Simulation summary

amorphous HfO2 with 6.7 OH per nm², reaction acetone → C3H5O* + H* (as an enolate), 1.19 nm² cell by ωB97M-V//r2SCAN+rVV10 (remark: not checked against measurements; one patch of a glass that a learned potential made) → reaction energy to the adsorbed products relative to the separated reactants (annealed surface) -0.58 eV